First-principles data

Formula & Space group & System & Theory & Remark & CBM effective mass [m0] \\
\hline
In2S3 & Cmc21 & sheet, 1 layer & r²SCAN+D3(BJ) & - & 0.32 \\
AgCd$_{2}$AlSe$_{4}$ & #121 & - & SCAN+rVV10 & - & 0.12 \\
InAlGa2As2Sb2 & Cm, No. 8 & - & HSE06 & - & 0.07 \\
Bi2Te3SeCl8 & P1 & - & r²SCAN+D3(BJ) & - & 1.50 \\
Cs2ZnSnTe4 & I-42m & - & PBEsol & - & 0.36 \\
Ag$_{2}$ZrCl$_{6}$ & #148 & - & r²SCAN & doubtful & 1.66 \\
ordered Zn$_{0.625}$Cd$_{0.375}$S & #8 & - & PBEsol & - & 0.15 \\
Cs4KRb3Hg4Te4 & P222, No. 16 & - & PBEsol & doubtful & 0.34 \\